Within optB88-vdW on rev-vdW-DF2 geometries, an ordered monolayer of the phosphonic acid C12H24F3O3P (R-PO(OH)2 → RPO3H* + H*, R = 12,12,12-trifluorododecyl, H* on a surface anion) on bare TiO$_{2}$(110) in the rutile structure (coverage 3.49 molecules nm⁻², 2 per surface cell) (remark: not checked against measurements; sensitive to the slab's thickness; protons moved, so the layer isn't quite the equation's product) is found to have an average reaction energy per adsorbate (uncoated surface and gas as reference, negative = favourable) of -3.89 eV.